Calculated properties

1. SiSeS (Pna21): r2SCAN+rVV10 enthalpy of formation -0.59 eV/atom
2. Y4GaGe2 (No. 122): r2SCAN, from the Fermi surface mean plasma energy ħω_p 1.94 eV
3. Ba3TiS5 (No. 140): HSE06 hybrid DFT calculated minimum direct band gap 2.21 eV
4. Sc2Zr4O2Se9 (No. 12): HSE06 hybrid DFT calculated band gap Eg 1.10 eV
5. Li4RhH4 (I4/m): r2SCAN+rVV10, for the best-conducting or the mean polarisation first plasmon energy Ep (best-conducting or mean polarisation) 2.84 eV
6. Li2HgO2 (No. 139): r2SCAN+rVV10 electron density-of-states effective mass 1.42 m₀, electron effective mass in the lightest direction 0.33 m₀, largest principal value of the conduction-band effective mass tensor 1.30 m₀, splitting between the lowest and next conduction bands at the conduction band minimum 3.29 eV, valence-band DOS effective mass 6.21 m₀, minimum eigenvalue of the hole effective-mass tensor 1.40 m₀
7. KAgSe (No. 129): r2SCAN meta-GGA static relative permittivity εs entering the polaron model 13.2
8. KCa4(BO3)3 (No. 40): HSE06, on the structure from r2SCAN high-frequency dielectric constant (HSE06) 2.88
9. CdAu2O4 (I41/a), temperature: 300: r2SCAN meta-GGA Γ_4ph/Γ_total of heat-carrying phonons at room temperature (r2SCAN, BTE) 12 %, mean free path above which phonons carry half of the heat at room temperature (Boltzmann transport, r²SCAN) 34.3 nm
10. RbPt4Si4 (I4/m): r2SCAN+rVV10 net spin moment 0.00 μB/atom
11. glaserite-type K3TmV2O8: r2SCAN meta-GGA crystallographic density Dx 3.84 g/cc, E_compound − E_competing phases -35 meV atom⁻¹
12. Ra2Mo3As3 (No. 187): r2SCAN+rVV10 net spin moment 0.00 μB/atom
13. Na2AgBiBr6 (No. 146): r2SCAN+rVV10 enthalpy of formation -1.12 eV/atom
14. YBi2O3Cl3 (No. 59): r2SCAN+D4 (remark: without LO-TO splitting) top zone-centre optical mode 506 1/cm
15. Li2HgSnSe4 (I-42m): r2SCAN+rVV10 enthalpy of formation -0.79 eV/atom
16. thallium(I) orthosilicate (No. 86): r2SCAN meta-GGA net spin moment 0.00 μB/atom